Simulation summary

| Formula | Symmetry | Theory | Bulk modulus B [GPa] |
|---|---|---|---|
| SnSi5C6 | P3m1 | GFN1-xTB (tight binding) | 201 |